Computed values

formula & space group & system & method & remark & highest zone-center phonon [cm-1] \\
\hline
ZrCu$_{2}$Hg & Fm$\bar{3}$m, cubic & - & HSE12 & without LO-TO splitting & 204 \\
Hf$_{3}$Si$_{2}$ & P4/mbm, tetragonal & -0.5% biaxial strain in the (001) plane & r2SCAN & without LO-TO splitting & 426 \\